Calculated properties

Compound, Symmetry, Case, Method, Remark, Result
gas-phase dissociative electron attachment e⁻ + ScCl3(PMe3) → ScCl3⁻ + PMe3, -, -, r²SCAN-D4//ωB97X-D3(BJ), not checked against measurements, thermodynamic energy threshold E_thr at 0 K -0.24 eV
Sn-doped Σ3 (111)[1-10] coherent twin grain boundary of fcc Rh, -, "dopant on Rh site, 1.33 dopant atoms/nm²", LAK + Landauer transport, the same calculation in r2SCAN missed its lab check on pure metals' clean boundaries; the solute hardly binds there; the solute's site lies off the boundary plane; may not be converged, ΔγGB (specific resistance change from the clean GB) 0.0828 fΩ m²; RA 0.150 fΩ m²; R̄ 25.1 %; Landauer conductance divided by cross-sectional area 1.675 ×10¹⁵ S/m²
an extra Ir atom in amorphous ZrSiO4, -, "charge +3, mean over cells' lowest sites", r²SCAN, this method missed its lab check; a learned potential made the glass, first-neighbour distance of the Ir atom 1.93 Å
m-ZrO2(-111) fluorinated to 18.0 F per nm², -, "reaction Zr(OH)* + 3 F* → Zr vacancy + ZrF3(OH)(g) at a top Zr atom (originally bonded to 6 F; already out on the surface, 6.4 Å from its lattice site), rebuilt surface, 1.33 nm² simulation cell", HSE06-D3(BJ)//r²SCAN+rVV10, "not checked against measurements; includes a rearrangement of the surface; the surface has many rebuilt forms, and lower ones may exist; the surface is metastable, as it has a lower form", E_des of the etch product 2.48 eV
"a 5-atom Zn cluster on Si(100)-(2×1), with one H on each dimer atom", -, lowest heaped or upright form, r²SCAN+rVV10, -, "shortest intracluster Zn–Zn distance 2.57 Å; shortest adsorbate–H(surface) distance 2.75 Å; Q_Bader of the cluster 0.27 e; net spin magnetisation of the cluster by Hirshfeld partitioning 0.0 Bohr magnetons; metal–support adhesion energy of the whole cluster, with the free cluster held in its adsorbed shape (positive if bound) 0.99 eV"
GaP (F-43m) with Se on 3.12% of the P sites (7.7×10²⁰ cm⁻³), -, "periodic array of neutral dopants, at the undoped r2SCAN lattice, no spin-orbit coupling", TASK on r²SCAN geometries, the same calculation in HSE06 missed its lab check; the sampled k-points may miss some valleys, electron optical mass in the jellium-doped pure host at equal carrier density 0.402 m_0; bare plasma frequency ωp of the dopant-free host with equally many electrons in jellium 1.63 eV
wurtzite ZnO, P63mc, "interstitial N, charge 0, spin 1/2, about Cs symmetry, nucleus: N with 1 O at 1.36 Å and 2 Zn at 1.93 to 1.94 Å, part of the defect and with the most spin", HSE06, -, p contribution to the site's PAW-sphere spin magnetisation 0.493 electrons
wurtzite AlN co-doped with Mg (16.7% of cation sites) and Hf (16.7% of cation sites), -, "(0001)-oriented film at +3% epitaxial strain, biaxial, one Al32Mg8Hf8N48 special quasirandom structure, uniform switching through the hexagonal layered (h-BN-type) phase", r²SCAN+rVV10, -, mean anion–cation relative displacement 0.894 Å; Z* of an anion averaged over its travel -3.09 e